Simulation summary

hydrogen-passivated Si(100)-2×1 surface with one hydrogen atom on each dimer atom, etch step (*Si)2(*SiH)Si• + Br2(g) → (*Si)2(*SiH)SiBr + Br(g) (the dangling bond taking Br from Br2), simulation cell of 1.18 nm² / HSE06-D3(BJ)//r²SCAN+rVV10 (remark: not checked against measurements; its electronic state is in doubt) / desorption energy E$_{des}$ of the volatile product 0.51 eV
β-Si3N4(0001) with 6.0 NH2 and 6.0 NH per nm², reaction Si-N-H* + Ti(NMe2)4 → Si-N-Ti(NMe2)3* + HNMe2 (next cycle's ligand exchange; following N-H* + SiCl4 → N-SiCl3* + HCl and then N-SiCl3* + NH3 → N-SiCl2(NH2)* + HCl and then N-SiCl2(NH2)* + NH3 → N-SiCl(NH2)2* + HCl and then N-SiCl(NH2)2* + NH3 → N-Si(NH2)3* + HCl; the grafted Si is bonded to one NH of the surface), 1.50 nm² cell / HSE06-D3(BJ)//r²SCAN+rVV10 (remark: not checked against measurements; includes a rearrangement after desorption) / desorption energy of the gaseous byproduct -0.27 eV
hydroxylated wz-ZnO(0001) with 5.6 bridging OH per nm², etch step *Zn + *OH + HI(g) → *Zn-I + H2O(g) (HI turning OH into H2O), simulation cell of 1.08 nm² / HSE06-D3(BJ)//r²SCAN+rVV10 (remark: not checked against measurements; a better way to the gas may need less; the polar slab has an unscreened field) / desorption energy E$_{des}$ of the volatile product 1.10 eV
amorphous Si2N2O with 1.7 NH2, 3.4 OH and 3.4 NH per nm², etch step (*NH)(*O)SiF2 + HF(g) + HF(g) → (*NH)SiF3 + *OH + HF(g) (HF breaking the Si-O back bond, with a second HF as the proton's relay; once the site has reacted with 1 HF), at the Si that starts bonded to F at 1.58, F at 1.60, O at 1.62 and N at 1.68 Å, whose 1.62 Å bond breaks, 1.18 nm² cell / r²SCAN+rVV10 (remark: not checked against measurements; a better way to the gas may need less; its edge-sharing tetrahedra may be unusually reactive; one patch of a glass that a learned potential made; one site of one small amorphous model; the surface is metastable, as it has a lower form) / desorption energy E$_{des}$ of the volatile product 0.73 eV
α-SiO$_{2}$ (cristobalite) (101) functionalized with 4.9 NH$_{2}$ groups per nm², etch step (*O)3Si(NH2) + H2O(g) → (*O)3Si(OH) + NH3(g) (H2O replacing NH2), simulation cell of 1.63 nm² / HSE06-D3(BJ)//r²SCAN+rVV10 (remark: not checked against measurements; a better way to the gas may need less; the surface is metastable, as it has a lower form) / desorption energy E$_{des}$ of the volatile product 0.26 eV
one-SH-one-H-per-dimer Ge(100)-(2×1) with all SH on the same side of the row, etch step (*Ge)2(*GeH)Ge(SH) + HF(g) + HF(g) → (*Ge)(*GeH)GeF(SH) + *GeH + HF(g) (HF breaking the Ge-Ge back bond, with a second HF as the proton's relay), Ge site with initial Ge–S 2.26 Å and Ge–Ge 2.45/2.46/2.50 Å, 1.28 nm² cell / HSE06-D3(BJ)//r²SCAN+rVV10 (remark: not checked against measurements; a better way to the gas may need less) / desorption energy of the product molecule 0.43 eV
(10$\bar{1}$0)-oriented AlN with one Al–NH$_{2}$ bond per surface Al and one N–H bond per surface N, etch step *Al + *NH2 + HCl(g) → *Al-Cl + NH3(g) (HCl turning NH2 into NH3; once the site has reacted with 1 HCl), simulation cell of 0.93 nm² / rev-vdW-DF2//r²SCAN+rVV10 (remark: not checked against measurements; a better way to the gas may need less; includes a rearrangement after desorption; includes the relief of any strain from the step before) / desorption energy E$_{des}$ of the volatile product -1.93 eV
amorphous Ta$_{2}$O$_{5}$ with an areal OH density of 4.7 groups/nm², reaction O-H* + O-TaCl4* → (O)2TaCl3* + HCl (later ligand exchange; following O-H* + TaCl5 → O-TaCl4* + HCl; the grafted Ta is bonded to one O of the surface; one surface proton has also moved), A = 1.27 nm² per surface cell / RPBE//r²SCAN+rVV10 (remark: not checked against measurements; includes a rearrangement after desorption; may be largely strain; one patch of a glass that a learned potential made) / desorption energy E$_{des}$ (gaseous product) 0.00 eV